First-principles data

formula, symmetry, system, functional, remark, result
SrReF6, Fm-3m, "(110) face, 9.2 Å thin film", hybrid DFT (HSE06), -, surface energy 0.6 J/m²
Mg2Pd4Sn3, C2/m, -, SCAN+rVV10, doubtful: it includes the strain energy of another functional's geometry, energy of formation -0.6 eV per atom